Simulation summary

HSE06, with r2SCAN's spin-orbit correction gives PdSiS3 [C2/m] (wavelength: 443, thickness: 2000, diameter: 50, bias: 3, gap: HSE06, bands: semilocal) a computed band gap in the photodiode of 2.33 eV.

r2SCAN+rVV10 predicts that In5SbTe4(112) [I4/mmm, no. 139] has a surface energy of 0.4 J/m².

r2SCAN+rVV10 predicts that Ba2PtIn2BiAs2(0001) [P3m1, no. 156] has a surface energy of 0.8 J/m².

r2SCAN gives Bi2In2Ga3SnO11 [P3m1, no. 156] a computed band gap of 0.0 eV.